Calculated properties

[hybrid DFT (HSE06)] zinc-blende AlP (F-43m), vacancy on P's site, charge +1 (remark: a lower structure may have been missed; this charge state may not be the stable one): radial distance r from the vacancy site to each of the 4 nearest Al atoms = 2.34 Å